Calculated properties

Crystal & Space group & Case & Functional & Remark & Energy of formation [eV per atom] \\
\hline
trigonal Au1 Bi1 In1 Ni3 & P3m1 & - & DFT-r2SCAN & - & 0.09 \\
cubic Mg1 Mn1 Pt1 Rh1 & F$\bar{4}$3m & - & DFT-PBEsol & - & -0.41 \\
orthorhombic Ca1 Ga1 Rh1 Y1 & Amm2 & - & PET-OMAD-S (machine-learned potential) & - & -0.60 \\
Sc2FeAl4Ge2 & I4/mmm & - & DFT-PBEsol & - & -0.58 \\
rhombohedral Ge1 Rh1 Te3 & R$\bar{3}$ & free-standing 2D crystal, 1L & rMS-RPBEl & doubtful: it includes the strain energy of another functional's geometry & -0.33 \\
orthorhombic O4 Pd1 Sr2 & Pbam & - & OFR2 & doubtful: it includes the strain energy of another functional's geometry & -1.92 \\
monoclinic Hf2 S5 Te3 Zr2 & Pm & - & rev-vdW-DF2 & doubtful: it includes the strain energy of another functional's geometry & -1.43 \\
orthorhombic Sc2 Si3 & Fdd2 & - & MS1 & doubtful: it includes the strain energy of another functional's geometry & -0.47 \\
Zn2CdS2Se & Cmc21 & - & DFT (LDA) & doubtful: it includes the strain energy of another functional's geometry & -0.73 \\
Nb3V3C4 & Amm2 & - & DFT-PBEsol & - & -0.22 \\
Sc5In2Al & I4/mmm & - & DFT-PBEsol & - & -0.36 \\
triclinic Ag6 Cd2 Hg1 S6 Se6 Sn3 & P1 & - & DFT-HSE06 & - & -0.38 \\